[DFT (PBEsol)] GeHf2O8Si [#44]: conduction-band effective mass = 0.41 m_e
[DFT (PBEsol)] Hf2O10Zr3 [#139], (001) biaxial strain, ε = +2.4%: conduction-band effective mass = 0.79 m_e
[PBE+D3] Al4PSb3 [#25], +2% (001) biaxial strain, out-of-plane dimension fixed: conduction-band effective mass = 0.15 m_e
[DFT-LDA] IrO4Ta [#14] (remark: doubtful: the gap is so narrow that the bands may be inverted): conduction-band effective mass = 1.01 m_e
[DFT (PBE)] C2SiZr [#160]: conduction-band effective mass = 0.48 m_e
[r2SCAN+rVV10] K2NbO6Ta [#123], +2.4% shear deformation between [100] and [001] (remark: doubtful): conduction-band effective mass = 0.42 m_e
[DFT (PBEsol)] As2LiNaSe4 [#8]: conduction-band effective mass = 0.12 m_e
[DFT (PBE)] MgCd5S6 [Cm]: conduction-band effective mass = 0.15 m_e
[DFT (PBEsol)] MgHgZnTe3 [Imm2], -2% uniaxial strain along [010]: conduction-band effective mass = 0.07 m_e
[DFT (PBEsol)] Na2GeO3 [Cmc21], at 5 GPa: conduction-band effective mass = 0.42 m_e
[rVV10] PdPtSe4O10 [P-1]: conduction-band effective mass = 2.15 m_e
[PBE+D3] akimotoite (magnesium metasilicate) [#148], pressurized to 2.5 GPa: conduction-band effective mass = 0.39 m_e